Simulation summary

According to PBEsol+DMFT, TiNb (space group Pm$\bar{3}$m) has a maximum long-time d-shell magnetic moment in the paramagnetic phase of 0.278 μ_B, a highest instantaneous on-site magnetic moment of the d electrons of 1.793 μ_B and a QP mass enhancement of 1.204. According to PBEsol+DMFT, Ta$_{Nb}$ (site 1 of 3) in Nb$_3$V$_2$C$_2$N$_3$ (space group P3m1) (substitution level 1/12) has a maximum long-time d-shell magnetic moment in the paramagnetic phase of 0.242 μ_B and a highest instantaneous on-site magnetic moment of the d electrons of 1.736 μ_B. According to PBEsol+DMFT, Nb$_3$V$_2$N$_5$ (space group P$\bar{6}$m2) has a maximum long-time d-shell magnetic moment in the paramagnetic phase of 0.064 μ_B and a highest instantaneous on-site magnetic moment of the d electrons of 1.681 μ_B. At the PBEsol+DMFT level, RuBiSb (space group P2$_1$/c) shows a maximum long-time d-shell magnetic moment in the paramagnetic phase of 0.000 μ_B, a highest instantaneous on-site magnetic moment of the d electrons of 1.423 μ_B and a QP mass enhancement of 1.113.